Calculated properties

r2SCAN run on Zr3GeO8 (I-42m, no. 121), (101) surface, O-terminated, with Zr beneath, from the bulk band edges finished: E_vac − E_VBM = 6.56 eV
r²SCAN+rVV10 run on BaSn2S5 (Pccn, no. 56), (010) surface, BaS-terminated, with S beneath, from the bulk band edges finished: E_vac − E_VBM = 4.87 eV
r²SCAN+U run on NiP4O11 (nickel ultraphosphate) (P2_1/c, no. 14), (100) surface, O-terminated, with P beneath, from the bulk band edges finished: E_vac − E_VBM = 8.98 eV
HSE06 run on cubic perovskite cesium strontium trifluoride, (110) surface, terminated by half a plane of F, with CsSrF beneath, from the bulk band edges finished: E_vac − E_VBM = 8.94 eV
HSE06 run on MgZn2Se3 (Cc, no. 9), (101) surface, MgZn2Se3-terminated, with MgZn2Se3 beneath, from the bulk band edges finished: E_vac − E_VBM = 6.43 eV
HSE06 run on Bi2WO6 (bismuth tungsten oxide) (C2/m, no. 12), (20-1) surface, terminated by 2 O, with O beneath, from the bulk band edges finished: E_vac − E_VBM = 7.32 eV
HSE06 run on Sr2NiMoO6 (I4/m), (100) surface, ending in O over O, from the bulk band edges finished: E_vac − E_VBM = 6.96 eV
HSE06 run on Ca2CrHfO6 (P2_1/c, no. 14), (001) surface, O-terminated, with 2 Ca beneath, from the bulk band edges finished: E_vac − E_VBM = 5.01 eV
HSE06 run on BiCuO3 (Pnma, no. 62), (100) surface, Bi-terminated, with 2 O beneath, from the bulk band edges finished: E_vac − E_VBM = 4.56 eV
r2SCAN run on Ba2BiScO6 (Fm-3m, no. 225), (100) surface, Ba2O2-terminated, with BiScO4 beneath, from the bulk band edges finished: E_vac − E_VBM = 4.17 eV
HSE06 run on ZnIrF6 (R-3, no. 148), (0001) surface, Zn-terminated, with 3 F beneath, from the bulk band edges finished: E_vac − E_VBM = 9.83 eV
r2SCAN run on Ag2CrO2(PO4) (C2/m, no. 12), (201) surface, Ag2O-terminated, with 3 O beneath, from the bulk band edges finished: E_vac − E_VBM = 6.21 eV
HSE06 run on Zn2GeSiN4 (I-4, no. 82), (110) surface, N-terminated, with ZnGe beneath, from the bulk band edges finished: E_vac − E_VBM = 6.98 eV
HSE06 run on BaZn(BO3)F (P-6), (11-22) surface, ending in O over O and BaZnBF, from the bulk band edges finished: E_vac − E_VBM = 6.78 eV
HSE06 run on SrMoF6 (R-3), (0001) surface, ending in 3 F over Mo, from the bulk band edges finished: E_vac − E_VBM = 7.87 eV
HSE06 run on grossite (monocalcium dialuminate), (001) surface, terminated by 2 O, with O beneath, from the bulk band edges finished: E_vac − E_VBM = 8.81 eV